We ran HISS on UNi2Si2 [I4/mmm] and found that its magnetic moment is 0.0 μB/atom.

When MnRhCoSi [F-43m] (-3% biaxial strain in the (001) plane, other dimensions held) is calculated with r²SCAN, the magnetic moment is 1.2 μB/atom.

When InCo8Zr3 [No. 156] (moments aligned ferromagnetically) is calculated with GGA-PBEsol, the magnetic moment is 0.4 μB/atom.

When Al2Co3Si [No. 164] is calculated with PBEsol+SOC, the magnetic moment is 0.2 μB/atom.

When NiRuFe8 [No. 156] is calculated with r²SCAN, the magnetic moment is 2.3 μB/atom.

We ran r²SCAN on CrCsAs2S7 [No. 5] (remark: not the ground state) and found that its magnetic moment is 0.3 μB/atom.

We ran DFT-LDA on NdSF [P4/nmm] and found that its magnetic moment is 1.0 μB/atom.

We ran r²SCAN on AlMnRuZr [No. 216] (uniaxial [001] strain of +1.6%, laterally clamped) and found that its magnetic moment is 0.9 μB/atom.

We ran r²SCAN on Au2Pd2AgNi [No. 156] and found that its magnetic moment is 0.1 μB/atom.

When MoAg2Br6 [No. 148] (under uniaxial strain of +1% in the [11-20] direction) is calculated with r²SCAN+rVV10, the magnetic moment is 0.2 μB/atom.

We ran HSE on FeCo3Ni3 [Cm] and found that its magnetic moment is 1.6 μB/atom.

We ran mBEEF on CuMn2C [No. 166] and found that its magnetic moment is 1.4 μB/atom.

We ran PBEsol+SOC on MnCuS2 [No. 194] and found that its magnetic moment is 0.5 μB/atom.

We ran r²SCAN on Ga3Fe2Mn [No. 65] and found that its magnetic moment is 1.3 μB/atom.

When FeLa2O4 [No. 69] is calculated with HSE, the magnetic moment is 0.6 μB/atom.

When Al3NiFe2U3 [No. 189] is calculated with GGA-PBEsol (remark: doubtful), the magnetic moment is 0.3 μB/atom.

We ran MS1 on VFeCoGa [F-43m] (-0.8% uniaxial strain along [001]) and found that its magnetic moment is 0.2 μB/atom.

When Sn2Co4CuMn [No. 123] (+0.75% biaxial strain parallel to (001)) is calculated with GGA-PBEsol, the magnetic moment is 0.7 μB/atom.

We ran SOGGA on ZnPt2Fe [No. 123] (+2.4% equibiaxial strain in (001), other strain components zero) and found that its magnetic moment is 0.9 μB/atom.

We ran GGA-PBEsol on GaIrRuCr [No. 160] and found that its magnetic moment is 0.0 μB/atom.

When Ir3Fe3Pd [Cmcm] (at 6 GPa) is calculated with GGA-PBEsol, the magnetic moment is 0.0 μB/atom.

When Au5Mo [No. 189] (-1% biaxial strain parallel to (0001)) is calculated with HSE, the magnetic moment is 0.2 μB/atom.

We ran r²SCAN on OsCoBa2O6 [No. 139] (remark: not the ground state) and found that its magnetic moment is 0.5 μB/atom.

We ran rMS-RPBEl on PdFeCl4 [I-4] (spins up-up-down-down) and found that its magnetic moment is 0.0 μB/atom.

When Pd5Co [No. 155] (-3% biaxial strain parallel to (0001)) is calculated with PBEsol+SOC, the magnetic moment is 0.6 μB/atom.

When Ti [No. 223] is calculated with r²SCAN, the magnetic moment is 0.9 μB/atom.

We ran GGA-PBEsol on NiGe [No. 123] (in the NiSi lattice) and found that its magnetic moment is 0.0 μB/atom.

We ran LAK on Bi2FeCaO6 [No. 146] and found that its magnetic moment is 0.2 μB/atom.

We ran HISS on Pt7Co2 [No. 162] and found that its magnetic moment is 0.9 μB/atom.

When Ag3Ti2 [No. 139] is calculated with GGA-PBEsol, the magnetic moment is 0.3 μB/atom.

We ran GGA-PBEsol on Fe2P2O7 [C2/m] (+1% uniaxial strain along [010]) and found that its magnetic moment is 0.7 μB/atom.

We ran GGA-PBEsol on CuFeGe [No. 63] and found that its magnetic moment is 0.0 μB/atom.